Simulation summary

crystal	symmetry	system	functional	remark	result	expt.
AgCu2O4	#14	-	r2SCAN meta-GGA	-	formation energy -0.48 eV per atom	-
GaIrO4	#65	-	r2SCAN meta-GGA	-	bulk modulus 236 GPa	-
TlSc3S5	#62	-	r²SCAN+rVV10	-	density 4.06 g/cm³; energy above competing phases 0 meV/atom; cohesive energy 5.32 eV/atom	-
ThMo6Se8	R-3	-	HSE06 hybrid DFT	-	computed band gap 1.23 eV	-
Y5Ge3	#193	-	r2SCAN meta-GGA	-	density 5.46 g/cm³; energy above competing phases -41 meV/atom; cohesive energy 4.96 eV/atom; states at Fermi level 0.49 per eV per atom	density 5.4 g/cm³ (hexagonal)
Na6Ba3Zr26N39	P3	-	r2SCAN meta-GGA	-	bulk modulus 131 GPa	-
Y3Ni2Cu9	#71	-	r2SCAN meta-GGA	-	formation energy -0.19 eV per atom	-
HgCd3In8Se16	#111	-	r²SCAN+rVV10	-	bulk modulus 37 GPa	-
Pd4Pb	#87	-	r2SCAN meta-GGA	-	density 12.82 g/cm³; energy above competing phases 18 meV/atom; cohesive energy 4.08 eV/atom; states at Fermi level 0.49 per eV per atom	-
Zr2TeO7	#14	-	TASK	-	computed excess of the least direct gap over the band gap in TASK 0.00 eV	-
Sr2ZnP2	#36	-	the study of doping limits (r²SCAN+rVV10, against HSE06's band edges)	-	n-type doping limit below the conduction-band bottom 0.17 eV; p-type doping limit above the valence-band top -0.26 eV	-
Pb2TeO5	#15	-	r²SCAN+rVV10	-	magnetic moment 0.00 μB per atom	-
TiNb4S4	#87	-	r2SCAN meta-GGA	-	magnetic moment 0.00 μB per atom	-
HfTe3O8	Ia-3	-	HSE06 hybrid DFT	-	computed least direct gap 5.26 eV; computed band gap with spin-orbit coupling 5.11 eV	-
Sm2Pt2In	#127	-	r2SCAN meta-GGA	4f moments left out	magnetic moment 0.00 μB per atom	-
Lu3CuGeS7	#173	-	r2SCAN meta-GGA	-	magnetic moment 0.00 μB per atom	-
In2SeS2	#60	-	DFT (PBEsol)	-	formation energy -0.51 eV per atom	-
CuMgZnAlS4	I-4	Ni on Cu's site	the study of a defect (r²SCAN, against HSE06's band edges)	-	defect's formation energy in mid-gap, under the growth that favours it 0.44 eV	-
Li4AgI5	I-4	-	r²SCAN+rVV10	-	formation energy -1.14 eV per atom	-
ZnSc2GeS6	#14	-	derived from HSE06, and from the study of doping limits (r²SCAN, against HSE06's band edges)	-	span between the two doping limits 1.55 eV	-
tin diselenide	#227	-	QSGW	-	least direct gap by QSGW 1.61 eV	SnSe2 (CdI2 type (C6), P-3m1): smallest direct gap 1.62 eV (direct transition, optical absorption)
PdPtIn2	#63	(131) slab	r2SCAN meta-GGA	-	surface energy 0.83 J/m²	-
Na3CrO4	#111	He_i center	r2SCAN meta-GGA	in a cell of 16 atoms, sensitive to the k-mesh	binding energy of one added He atom -0.23 eV	-
ScInSe2	#166	-	HSE06 hybrid DFT	-	computed least direct gap 1.45 eV; computed band gap with spin-orbit coupling 0.45 eV	-